Simulation summary

| Compound | System | Theory | Remark | Adsorption energy with surface reaction, referenced to the gas-phase molecule (exothermic negative) [eV] |
|---|---|---|---|---|
| HF on clean β-Ga2O3(010) | coverage 0.73 per nm², reacted: split into F (on Ga) and H (on O), 1 F-H bond opened | ωB97M-V//r²SCAN+rVV10 | not checked against measurements; the surface is metastable, as it has a lower form | -2.60 |